DFT results

| crystal | space group | case | functional | remark | result |
|---|---|---|---|---|---|
| TiCoPtAl | I-4m2 | - | PBEsol | - | average vF 2.349 10⁵ m/s; GH 77.60 GPa; polycrystalline Young's modulus (Hill) 206.8 GPa; elastic stiffness coefficient c11 255.4 GPa; elastic stiffness coefficient c12 178.2 GPa; elastic stiffness coefficient c13 172.1 GPa |
| Rb2Au6Se3S | Cm | - | r2SCAN | without LO-TO splitting | top zone-centre optical mode 329 cm^-1 |
| KRbRuO2Cl4 | I-4m2 | - | PBEsol+DMFT | - | largest lasting magnetic moment of any d shell in the paramagnetic regime 0.073 Bohr magnetons; maximum short-time (τ = 0) d-shell moment 1.533 Bohr magnetons |
| La3Ni2O6 | I4/mmm | - | PBEsol | - | E_f -2.57 eV per atom |
| Ag2CuSiTe4 | I-42m | +1% uniaxial strain along [001] | PET-OMAD-S (machine-learned potential) | - | lowest ω_opt(Γ) (< 0 if imaginary) 41.51 cm^-1 |
| TaWIr6 | P4/mmm | - | r2SCAN | - | mean atomic volume 14.7 Å³/atom |
| Cs4SeTe | P4/mmm | - | GW (G₀W₀@r²SCAN) | - | calculated VBM–CBM gap 3.22 eV |
| half-Heusler HfPtGe | F-43m | P = 10 GPa | PET-OMat-S (machine-learned potential) | - | lattice thermal conductivity at 300 K, averaged over x, y and z 18.47 W/(m K); average lattice thermal conductivity of the isotopically pure crystal at 300 K 18.86 W/(m K) |
| molybdenum monophosphide (MoP) | P-6m2 | (0001)-plane biaxial strain: +1.5% | PBEsol | - | DOS within ~0.2 eV of EF 0.428 states/eV per atom; average vF 5.794 10⁵ m/s; polarization-averaged intraband plasma energy 5.376 eV; Drude ħω_p (ab-plane component) 5.139 eV; c-axis unscreened plasma energy 5.822 eV; product of resistivity and electron mean free path, averaged over directions 11.11 10⁻¹⁶ Ω m² |
| Mn2FeCoHfZrSi4 | P2 | - | PBEsol | - | E_f -0.68 eV per atom |
| Ga7As3Sb4 | R3m | - | PET-MAD-S 1.6+D3(BJ) (machine-learned potential) | - | mean atomic volume 25.8 Å³/atom |
| HgCd3S3Se | R3m | - | r²SCAN+D3(BJ) | - | hole effective mass mh* harmonically averaged over directions 0.245 m_e |
| Ca2TiO4 | I4/mmm | - | HSE06 | - | calculated VBM–CBM gap 3.47 eV |
| BiSbTe | C2/m | P = 1 GPa | HSE06+D3(BJ) | - | calculated VBM–CBM gap 0.00 eV |
| Mg2ZnO3 | I4/mmm | +1.2% [110] uniaxial strain | r2SCAN | - | mean atomic volume 9.5 Å³/atom |
| AlIn3P2AsSb | P1 | +1% [010] uniaxial strain | HSE06 | without LO-TO splitting | top zone-centre optical mode 406 cm^-1 |